Computed values

With r2SCAN+rVV10 with PBEsol's Born charges and ε∞, we obtain for a superlattice of alternating (111) layers of perovskite SrTiO$_3$ and LaAlO$_3$ (repeat unit of 1 + 1 cation layers, cell fully relaxed in I-4, pseudocubic a, b, c from shortest to longest, fixed-cell monodomain response at 0 K) (remark: this method missed its lab check; a very soft mode makes the permittivity uncertain normal to the layers; its symmetry isn't settled; omits the quantum motion that keeps real SrTiO3 non-polar) a lower bound on the mean static permittivity of 38, a lower bound on the static permittivity normal to the layers of 38.0, a lower bound on the static permittivity along a of 41, a lower bound on the static permittivity along b of 41 and a c-axis static κ of 32.0.
Calculations on anatase TiO2 with 1 Y for Ti and 1 interstitial H in 16 formula units (lowest arrangement found, stress-free, space group Pm, the ideal anatase cell's axes a ≤ b, single domain at 0 K and fixed strain) with DFT (LDA) (remark: the same calculation in r2SCAN+rVV10 missed its lab check; a very soft mode makes the permittivity uncertain along one axis; the cell is polar, so this may be a frozen ferroelectric's response; its symmetry isn't settled) yield a lower bound on the mean static permittivity of 43, a lower bound on the static permittivity along a of 50, a static relative permittivity along the b axis of 55.2 and a c-axis static κ of 26.1.